DFT results

With r2SCANh, we obtain for tetragonal Ruddlesden-Popper Sr3Hf2O7 in I4/mmm a calculated minimum direct band gap of 5.30 eV, a calculated electronic band gap E_g with SOC included of 5.12 eV, a mass density of 6.92 g/cc and an E_hull (compound itself excluded from the hull) of 27 meV atom⁻¹.
Calculations on BaCuO2Br in Cmcm with r2SCANh yield a calculated minimum direct band gap of 2.64 eV, a mass density of 4.77 g/cc and an E_hull (compound itself excluded from the hull) of -36 meV atom⁻¹.